[the study of a defect in HSE06 (with r2SCAN's lattice and size correction)] LuYO3 (lutetium yttrium oxide) in R-3, rhombohedral, F_O defect: HSE06 depth of the F donor level below the CBM = 0.48 eV, HSE06 defect acceptor level above the VBM = 5.55 eV, HSE06 energy separation between the deepest defect level and the nearest band edge = 0.48 eV